| Formula | Space group | Case | Method | non-SOC HSE06 average mh* [mₑ] |
|---|---|---|---|---|
| cubic germanium(II) telluride | - | carriers: holes | HSE06 without spin-orbit coupling, averaged at 300 K, over all directions | 0.04 |
| LiMg2Sc2AsS4 | C2/m | carriers: holes | HSE06 without spin-orbit coupling, averaged at 300 K, over all directions | 0.44 |